Calculated properties

the aqueous oxidation of the Ge-Ge bond of Ge(OGeH3)(GeH3)2-GeH3 (a cluster model of germanium under its native oxide) by H2O2, 3 further explicit waters, etchant at 1 mol/L, one-step oxidation
functional: PBE0-D3(BJ)/SMD//B3LYP-D4
remark: this method missed its lab check
Gibbs energy of the reactant complex relative to the separated reactants (25 °C): 15.9 kJ/mol
Gibbs energy of the transition state relative to the separated reactants (2 Ge-O bonds form, Ge-Ge breaks and O-O breaks, 25 °C): 141.1 kJ/mol
Gibbs energy of the product complex relative to the separated reactants (25 °C): -336.1 kJ/mol

Ge, F<sub>i</sub>-V<sub>Ge</sub> pair, at the measured lattice, charge -1, spin 1, about Cs symmetry, nucleus: Ge with 4 Ge at 2.45 to 2.53 Å, 4.39 Å from the atom with the most spin, mean of 2 alike
functional: PBEsol on HSE06 geometries
remark: the ground state is unsure; probably depends on the cell's size; not a gapped ground state in this method; the isotropic part lacks core polarization
isotropic ⁷³Ge hyperfine coupling a: -13.3 MHz
axial ⁷³Ge hyperfine coupling b (A∥ = a + 2b): -1.01 MHz

clean Co(0001), C atom (in C2H5N; bonded to 3 H and N) of the adsorbed product of the step NMe2* → MeN=CH2* + H* (earlier: NMe2 is adsorbed alone), coverage 1.19 per nm²
functional: RPBE ΔSCF on r2SCAN+rVV10 geometries
remark: its lab check passed, but had no case like this; the product may have lower forms
core-level C 1s binding energy (from the Fermi level, calibrated to one measured line): 285.43 eV

Mg diffusion along the Σ5 (210)[001] symmetric tilt grain boundary in fcc Cu
functional: r2SCAN
remark: this method missed its lab check
migration barrier of the pair of substitutional Mg and a vacancy on Cu sites (along [001]): 1.33 eV
migration barrier of the pair of substitutional Mg and a vacancy on Cu sites (along [1-20]): 1.33 eV
migration barrier of the Mg interstitial or interstitialcy (along [001]): 1.43 eV

α-cristobalite SiO2(101) with 4.9 F per nm², ligand transfer F* + BF2Cl → Cl* + BF3, which hands Cl to a top Si atom (originally bonded to 3 O and 1 F), 1.63 nm² cell
functional: ωB97M-V//r2SCAN+rVV10 with a CCSD(T) cluster correction
remark: not checked against measurements
adsorption energy before reaction (negative if bound): -0.30 eV
reaction energy (from the separated reactants to the separated products): -0.11 eV
reaction energy (from the separated reactants to the adsorbed products, before desorption): -0.37 eV
desorption energy of the gaseous product: 0.25 eV

GaP, Si<sub>Ga</sub>-Mg<sub>Ga</sub> pair, charge 0, Cs symmetry, local vibrational mode: the 2nd highest of 4 found about its light atoms
functional: HSE06 at r2SCAN's lattice
harmonic wavenumber (64-site cell, one k-point): 464 cm-1

bixbyite In<sub>2</sub>O<sub>3</sub> in Ia-3, F<sub>O</sub>-C<sub>O</sub> pair, charge 0, spin 1/2, about C1 symmetry, nucleus: O with 4 In at 2.13 to 2.22 Å, 3.42 Å from the atom with the most spin
functional: r2SCAN on HSE06 geometries
remark: this charge is never the stable one; in a test radical the isotropic part was over 25% off the all-electron value
isotropic ¹⁷O hyperfine coupling a: -11.0 MHz
axial ¹⁷O hyperfine coupling b (A∥ = a + 2b): -5.32 MHz

monoclinic ZrO<sub>2</sub>, point defect Au<sub>Zr</sub>, charge 0, spin 1/2, about C1 symmetry, nucleus: Au with 4 O at 1.94 to 2.01 Å, part of the defect, 3.03 Å from the atom with the most spin
functional: HSE06
remark: transition-metal guests' couplings missed their lab check; this charge is never the stable one
principal ¹⁹⁷Au hyperfine value (smallest in size): 0.49 MHz
principal ¹⁹⁷Au hyperfine value (middle in size): 0.79 MHz
principal ¹⁹⁷Au hyperfine value (largest in size): 1.98 MHz
core-polarization part of the isotropic ¹⁹⁷Au hyperfine coupling: -1.68 MHz

a-Ga-Zn-O (cation ratio Ga:Zn = 1:5), O atom (bonded to 4 Zn; 2.71 Å from the defect) at an O vacancy holding one H (charge -1; as H on metal; the missing O was bonded to 1 Ga and 2 Zn; nearest metals Ga at 1.5 Å, Zn at 1.5 Å, Zn at 1.9 Å, Zn at 3.1 Å and Zn at 3.2 Å)
functional: LAK on r2SCAN geometries
remark: such values missed their lab check; a learned potential made the glass; it may ionize in a larger cell; metals trap two of the electrons, and in HSE06 such forms are almost never as stable as charge +1
quadrupole coupling C_Q of ¹⁷O: -1.55 MHz

monoclinic HfO<sub>2</sub>(001) bearing 7.6 bridging OH per nm² (hydroxylated), reaction O-H* + O-SiH3* → (O)2SiH2* + H2 (later ligand exchange; following O-H* + SiH3(NiPr2) → O-SiH3* + HNiPr2; the grafted Si is bonded to one O of the surface), 1.06 nm² cell
functional: HSE06-D3(BJ)//r2SCAN+rVV10
remark: not checked against measurements
reaction energy (to the separated products, at the best site found): -0.68 eV

Ga vacancy near the interface of an Al<sub>2</sub>SiO<sub>5</sub> layer on a GaN(0001) substrate, 0.8 Å into the GaN from interface 1, the Ga face, (0001), of GaN against Al2SiO5, at a site bonded to 3 N + 1 O, Fermi level at the VBM of GaN, against α-Ga
functional: HSE06
remark: one site in one model; a broken-symmetry spin state; a hybrid's energy for a metal is a doubtful reference; not checked against measurements
formation energy (charge 0): 7.50 eV

the reaction Al(dmap)* → Al* + dmap* on Al-terminated Ni2Al3(10-11), dmap: 1-dimethylamino-2-propoxide
functional: harmonic transition-state theory on RPBE//rev-vdW-DF2
remark: DFT didn't follow the whole path
log10 of the forward rate constant in s⁻¹ (200 °C): 5.5
log10 of the forward rate constant in s⁻¹ (300 °C): 6.8
log10 of the forward rate constant in s⁻¹ (400 °C): 7.7
log10 of the backward rate constant in s⁻¹ (300 °C, per site at unit coverages): 5.1

zincblende Zn<sub>0.67</sub>Mg<sub>0.33</sub>O with 4.17% Ga and 2.08% charge-compensating vacancies on the cation sublattice, stress-free, one quasi-random Zn29Mg16Ga2O48 cell
functional: r2SCAN
remark: not checked against measurements
energy relative to the wurtzite phase: 35.5 meV per formula unit

polar o-HfO<sub>2</sub> with 18.8% of the cations replaced by Ho and 4.69% of the O sites left vacant as compensation, stress-free, one quasi-random Hf26Ho6O61 cell
functional: r2SCAN
remark: not checked against measurements; the polar phase is strongly distorted
mean optical permittivity: 4.54

clean Ru(0001), band of the C-H stretch of CH3 bonded to Si (the higher in wavenumber of 2 such; one mode per cell) at the reacting site after the step SiMe3* → SiMe2* + Me* (earlier: SiMe3(NMe2) dissociates at its bond to NMe2), 1.0 nm² cell
functional: rev-vdW-DF2
remark: such values missed their lab check in r2SCAN+rVV10; the product may have lower forms
harmonic wavenumber: 2931 cm-1

Mo at the fcc Rh Σ9 (221)[1-10] symmetric tilt GB, one solute atom per 0.87 nm²
functional: RPBE
remark: only its sign in r2SCAN was checked against measurements
Rice-Wang change in the work of separation per solute atom (negative if embrittling) (solute at its most stable site on either fracture surface): -0.20 eV

gaseous Si(SH)3, name: tris(sulfanyl)silicon
functional: binary-encounter-Bethe (BEB) theory on G0W0 levels//ωB97X-D3(BJ)
remark: not checked against measurements
electron-impact ionization rate coefficient (Maxwellian electrons, kT = 2 eV): 7.7e-16 m³/s
electron-impact ionization rate coefficient (Maxwellian electrons, kT = 3 eV): 5.3e-15 m³/s
electron-impact ionization rate coefficient (Maxwellian electrons, kT = 5 eV): 3e-14 m³/s
electron-impact ionization rate coefficient (Maxwellian electrons, kT = 10 eV): 1.4e-13 m³/s

vacancy on the Si site near the SiO<sub>2</sub>-on-4H-SiC(1-100) interface, 1.9 Å into the 4H-SiC from interface 1, at a site bonded to 4 C
functional: TASK
remark: one site in one model; the defect moves or rebonds away from this site; its rebonding leaves an atom further out short of a bond; the same calculation in HSE06 missed its lab check
transition level above valence band of 4H-SiC (+2/+1): 0.80 eV

amorphous InGaZnO<sub>4</sub> slab bearing 6.9 OH per square nanometer of surface, band of the antisymmetric Al-C stretch of CH3 bonded to Al (mixed with the skeletal bend at Al bonded to two C and two O; one mode per cell) at the reacting site before the step O-H* + O-AlMe2* → (O)2AlMe* + CH4 (earlier: AlMe3 monomer binds at O-H and loses Me as CH4), 1.2 nm² cell
functional: PBEsol
remark: not checked against measurements; one small patch, and a learned potential made the glass
infrared intensity (per cell, field normal to the surface): 6.4 km/mol

non-crystalline In–Ga–Zn oxide with [In]:[Ga]:[Zn] = 1:4:1, O atom (bonded to 1 In and 2 Ga; 2.92 Å from the defect) at an O vacancy holding two H (charge 0; as two H on metals; the missing O was bonded to 1 In, 1 Ga and 1 Zn; nearest metals Ga at 1.7 Å, Zn at 2.1 Å, In at 2.3 Å, Ga at 3.3 Å and Ga at 3.7 Å)
functional: HSE06 on r2SCAN geometries
remark: such values missed their lab check; a learned potential made the glass
quadrupole coupling C_Q of ¹⁷O: 6.25 MHz

TiBr<sub>4</sub> + CH<sub>3</sub>SH → Ti(CH<sub>3</sub>S)Br<sub>3</sub> + HBr (gas-phase protonolysis)
functional: PBE0-D3(BJ)//ωB97X-D3(BJ)
remark: the same calculation in ωB97M-V missed its lab check on activation energies
activation enthalpy at 298 K (from separated reactants, singlet path): 57.9 kJ/mol

cubic Y2O3 in Ia-3, Ge on Y's site next to interstitial O, charge +2, spin 1/2, on the Y site with 6 O at a mean 2.28 Å, about C1 symmetry, nucleus: O with 4 Y at 2.23 to 2.34 Å, 2.73 Å from the atom with the most spin
functional: PBEsol on HSE06 geometries
isotropic ¹⁷O hyperfine coupling a: -6.22 MHz
axial ¹⁷O hyperfine coupling b (A∥ = a + 2b): -14.5 MHz
quadrupole coupling eQVzz/h of ¹⁷O: 0.98 MHz
net spin on the atom (in its Voronoi cell): 0.093 electrons

GaN, O<sub>N</sub>-Li<sub>Ga</sub> pair, charge +1, spin 1, about C1 symmetry, nucleus: Ga with 4 N at 1.93 to 1.95 Å, 1.95 Å from the atom with the most spin, the highest in isotropic coupling's size of 3 such
functional: PBEsol on HSE06 geometries
quadrupole coupling eQVzz/h of ⁶⁹Ga: 8.51 MHz
net spin on the atom (in its Voronoi cell): 0.001 electrons

dissociation of adsorbed SiH<sub>2</sub>Cl<sub>2</sub> into adsorbed SiHCl<sub>2</sub> and H on the Br-covered, Si-terminated Mo<sub>3</sub>Si(110) surface (7.4 Br nm⁻²), 1.35 nm² cell
functional: harmonic transition-state theory on r2SCAN+rVV10//rev-vdW-DF2
remark: the same calculation in rev-vdW-DF2 missed its lab check on clean surfaces' barriers; an adsorbed state may be short-lived; the saddle has no imaginary mode on a rigid slab; the layer rearranges into a higher form than its reference, and a lower one may exist
log10 of the backward rate constant in s⁻¹ (300 °C, per site at unit coverages): 11.4

amorphous Si<sub>3</sub>N<sub>4</sub> slab bearing 4.3 NH<sub>2</sub> and 4.3 NH per square nanometer of surface, etch step (*N)2(*NH)SiF + H2O(g) → (*N)2SiF(OH)···*NH2 (H2O adding across the Si-N back bond (to *NH)), at the Si that starts bonded to F at 1.61, N at 1.70, N at 1.78 and N at 1.82 Å, 1.16 nm² cell
functional: RPBE//r2SCAN+rVV10
remark: r2SCAN+rVV10 missed its lab check on barriers; its edge-sharing tetrahedra may be unusually reactive; one patch of a glass that a learned potential made; one site of one small amorphous model; other bonds change too; the surface is metastable, as it has a lower form
reverse barrier: 4.16 eV

AlP (F-43m) with Be on 1.56% of the Al sites (3.8×10²⁰ cm⁻³), periodic array of neutral dopants, at the undoped r2SCAN lattice, no spin-orbit coupling
functional: HSE06 on r2SCAN geometries
remark: not checked against measurements
Fermi level below the valence band edge (undoped host with as many holes in rigid bands): 0.083 eV
density of states at the Fermi level (undoped host with as many holes in rigid bands): 6.6e+21 per eV per cm³

HfO<sub>2</sub> (amorphous) on WS<sub>2</sub> (monolayer), O dangling bond (backed by three Hf) (charge +1; 1.5 Å into the amorphous HfO2 from the interface; nearest its centre are O at 0.0 Å, O at 1.5 Å and Hf at 2.2 Å) in a stack
functional: PBEsol on HSE06+D3(BJ) geometries
remark: atoms' shifts narrowly missed their lab check; one small model of the interface; the defect has rebonded away from its first site
initial-state O 1s binding-energy shift caused by the defect (one atom 2.9 Å from the defect's centre, the higher in value of 2 sorts there): 0.45 eV
initial-state Hf 4f binding-energy shift caused by the defect (one atom 3.0 Å from the defect's centre): 0.37 eV
initial-state S 2p binding-energy shift caused by the defect (one atom 3.1 Å from the defect's centre): -0.04 eV
initial-state O 1s binding-energy shift caused by the defect (one atom 3.1 Å from the defect's centre): 0.59 eV
initial-state O 1s binding-energy shift caused by the defect (one atom 3.2 Å from the defect's centre): 0.35 eV
initial-state Hf 4f binding-energy shift caused by the defect (one atom 3.4 Å from the defect's centre): 0.52 eV

AlI<sub>4</sub>* → AlI<sub>3</sub>* + I* step on Al-terminated D0₂₃-ZrAl<sub>3</sub>(110)
functional: r2SCAN+rVV10//rev-vdW-DF2
remark: this method puts whole depositions too far uphill
reaction energy (each species adsorbed separately): -1.34 eV

B-Nb<sub>2</sub>O<sub>5</sub> in C2/c, point defect C<sub>O</sub>, on the 8f site with 2 Nb neighbours at a mean 1.94 Å
functional: DD-RSH-CAM
remark: a charge may not be stable
transition level below conduction band (+4/+1): 0.92 eV

a-In-Zn-O (cation ratio In:Zn = 1:2), In atom (bonded to 5 O; 3.53 Å from the defect) at an O vacancy holding one H (charge +1; as H on metal; the missing O was bonded to 5 Zn; nearest metals Zn at 1.9 Å, Zn at 2.0 Å, Zn at 2.1 Å, Zn at 2.4 Å and Zn at 2.5 Å)
functional: LAK on r2SCAN geometries
remark: such values missed their lab check, which had only other elements; a learned potential made the glass
quadrupole coupling C_Q of ¹¹⁵In: -110 MHz

missing oxygen atom with 2 added hydrogen atoms near the interface of o-HfO<sub>2</sub>(100) on a-SiO<sub>2</sub>, 0.3 Å into the orthorhombic HfO2 from interface 1
functional: TASK
remark: one site in one model; the passivant doesn't stay bonded at the defect; includes a wider rearrangement of the stack; its depth differs with its charge; the same calculation in HSE06 missed its lab check
transition level above valence band of orthorhombic HfO2 (+4/+2): 2.38 eV

RP Ca<sub>4</sub>Ti<sub>3</sub>O<sub>10</sub>, (001) film at +2% biaxial strain, space group Pc, the ideal Ruddlesden-Popper cell's axes a ≤ b
functional: PBEsol on r2SCAN+rVV10 geometries
remark: this method missed its lab check; the Ruddlesden-Popper cell can't hold tilts that may lower it
optical permittivity along a: 5.42
optical permittivity along b: 5.42
optical permittivity along c: 5.37